Q: What does HSE06 on r2SCAN+rVV10 geometries give for a free-standing (100) film of 6 cation layers cut from monoclinic (P21/c) HfO2 (with 2 NH3 taken up on each face per 27 Å² cell) (remark: not checked against measurements)?
A: The surface energy γ (mean of both faces, relative to the crystal and free NH3 at 0 K) is 0.6 J/m2, the energy with respect to the bulk monoclinic (P21/c) phase and isolated NH$_3$ at 0 K is 176.2 meV per cation and the total-energy change on adsorption per NH$_3$ added to the pristine slab (negative if stabilizing) is -1.018 eV.

Task: estimate the RPBE ΔSCF on r2SCAN+rVV10 geometries result for a surface Cu atom (bonded to 9 Cu, and to Fe of the adsorbate; 0.1 Å above the adsorbate-free surface's top heavy atom) beside reacted Fe(CO)5 (split into C4FeO4 (on Cu) and CO (on Cu)) on bare Cu(111) (coverage 1.14 per nm²) (remark: its lab check passed, but had no case like this; other products may be lower).
Answer: Fermi-referenced Cu 2p3/2 XPS binding energy calibrated to a single measured peak 932.60 eV and binding energy offset of the copper 2p3/2 photoemission peak from the substrate's own peak -0.21 eV

Q: What does r2SCAN with semicore states give for a Ga atom (bonded to 4 O at 1.83 to 1.90 Å) (the highest in coupling of 4 such) in InGaZnO$_4$ in a low-density amorphous state at 5.53 g/cm³ (pristine structure from quench run 2) (remark: such values missed their lab check; a learned potential made the glass)?
A: The C_Q(⁷¹Ga) is 25.3 MHz.

Q: What does HSE06-D3(BJ)//r2SCAN+rVV10 give for the reaction SnH3* + H* → SnH2* + H2(g) (elimination from an adsorbed fragment; the group's H leaves with the other site's H) at neighbouring atoms of two dimers in one row (Ge-SnH3 and Ge-H) on otherwise hydrogen-covered silicon (001)-(2×1) surface (2.36 nm² slab cell) (remark: not checked against measurements; a spin crossing wasn't calculated)?
A: The E$_{act}$ is 1.82 eV and the overall energy barrier including desorption (largest rise from any state to a later one) is 1.82 eV.

Task: estimate the r²SCAN result for Ar migration by the interstitial mechanism in beta-Si3N4 (P63/m) (path: the lowest for long-range travel along one line, charge 0) (remark: not checked against measurements).
Answer: lowest eigenvalue of the saddle-point elastic dipole tensor relative to the orientation-averaged ground state (positive for lattice expansion) -0.7 eV, intermediate principal value of the saddle-point elastic dipole tensor relative to the orientation-averaged ground state (positive = expansive) 0.2 eV and max. principal value of the migration dipole tensor, transition state minus orientational average of the ground state (> 0 for expansion) 0.2 eV

Q: What does HSE06 on r2SCAN geometries give for a Zn atom (neighbours O at 1.90, 1.94 and 2.00 Å; H at 1.69 Å; nearest metal Zn at 2.88 Å; 1.69 Å from the defect) at an O vacancy holding one H (charge +1; as H on metal; the missing O was bonded to 3 In and 1 Zn; nearest metals Zn at 1.9 Å, In at 2.2 Å, In at 2.6 Å, In at 2.7 Å and Zn at 2.7 Å) in a-In-Zn-O (cation ratio In:Zn = 1:1) (remark: such values missed their lab check; a learned potential made the glass)?
A: The C_Q(⁶⁷Zn) is 16.8 MHz and the quadrupolar asymmetry is 0.19.

Task: estimate the r2SCAN+rVV10 result for the reaction C3H9Si* + H2 → C3H10Si + H* at a full inhibitor layer of (dimethylamino)trimethylsilane (bound by SiMe3(NMe2) + H* → SiC3H9* + C2H7N; 2.8 per nm²) on amorphous SiO$_2$ with 4.1×10¹⁴ OH/cm² (lateral cell area: 1.45 nm²) (remark: this method missed its lab check on layers' densities and losses; one patch of a glass that a learned potential made; the slab has a lower form).
Answer: ΔE‡ (from the adsorbed state) 2.48 eV, transition-state level, with the zero of energy at the separated reactants 2.46 eV, reaction energy from the separated reactants to the adsorbed products 0.83 eV, reaction energy from the separated reactants to the separated products 1.23 eV and by-product desorption energy 0.39 eV

Task: estimate the HSE06 result for a Si dangling bond (backed by two Si and one O) with B in place of the Si near the interface of HfO2/SiO2 on Si(001) (0.6 Å into the Si from interface 1, the upper (001) face of Si against SiO2) (remark: one site in one model; not checked against measurements).
Answer: passivation reaction energy (negative if exothermic) exchanging atoms with α-rhombohedral B and Si (Fermi level at mid-gap of Si) -0.37 eV

Q: What does r2SCAN-D4//ωB97X-D3(BJ) give for the gas-phase ion-pair formation e⁻ + HfCpH3 → HfCpH2⁺ + H⁻ + e⁻ (remark: not checked against measurements)?
A: The thermodynamic threshold energy at 0 K is 8.97 eV.

Task: estimate the r²SCAN result for PbCaLi (P$\bar{6}$m2, no. 187) (r2SCAN-relaxed structure).
Answer: average Fermi velocity 4.88 ×10⁵ m/s

Q: What does HSE06 give for substitutional F on the O site in amorphous In-Zn-O (In:Zn = 1:3) (E$_F$ at the conduction band edge, referenced to half the total energies of F$_2$ and O$_2$) (remark: a learned potential made the glass; not checked against measurements; the sites that gave a value needn't be typical; some sites trap no further electrons; some of its traps are shallow in r2SCAN, and may ionise in a larger cell)?
A: The site-to-site standard deviation of the formation energy in charge state -1 is 0.81 eV.

Task: estimate the HSE06 result for Au on Si's site next to interstitial F in diamond cubic Si (Fd-3m) (charge +1, spin 1/2, about Cs symmetry, nucleus: Si with 4 Si at 2.34 to 2.37 Å, 5.6 Å from the atom with the most spin) (remark: the isotropic part lacks core polarization).
Answer: ²⁹Si principal hyperfine coupling constant (smallest in magnitude) -21.5 MHz, intermediate-magnitude principal value of the ²⁹Si hyperfine tensor -21.8 MHz and silicon-29 hyperfine interaction along the principal axis of strongest coupling -23.8 MHz

Q: What does GGA-PBEsol give for PdLi$_3$ (Fm$\bar{3}$m, no. 225) (r2SCAN-relaxed structure)?
A: The ρλ at constant λ is 13.1 ×10⁻¹⁶ Ω m².

Task: estimate the DLPNO-CCSD(T)/CBS//B3LYP-D4 plus ωB97M-V/SMD solvation with no outer waters result for the replacement of H$_2$O in [TeF$_4$(H$_2$O)] by F⁻ to form [TeF$_5$]⁻ in aqueous solution (remark: the same calculation in ωB97M-V/SMD missed its lab check; the method's mean absolute error on like measurements is 9.5 log units).
Answer: log stability constant (log₁₀ K) at 25 °C 21.5

Q: What does a mean-field microkinetic model on rev-vdW-DF2 (worse than guessing on published processes) give for ScI₃/AlCl₃/H₂ thermal ALD of Al₃Sc (dosed in that order) on Al/Sc-terminated Al₃Sc(111) (doses: 10 Pa for 2 s then 100 Pa for 10 s then 100 Pa for 10 s, with 5 s purges) (remark: this model missed its lab check; saturation is unsure, as dense layers rebuild the surface; etching; that may be false, as this functional puts deposition too far uphill; the amount may depend on the film's assumed reach)?
A: The net per-cycle Al growth at 400 °C is -11 atoms/nm² and the net per-cycle Sc growth at 400 °C is -3.8 atoms/nm².

Q: What does optB88-vdW//rev-vdW-DF2 give for NH$_2$* on Si-terminated TiSi$_2$(021) (C49 phase, cell with a < c < b) (remark: the same calculation in rev-vdW-DF2 missed its lab check)?
A: The reaction energy of formation from gaseous NH$_3$ and gaseous H$_2$ is -1.40 eV.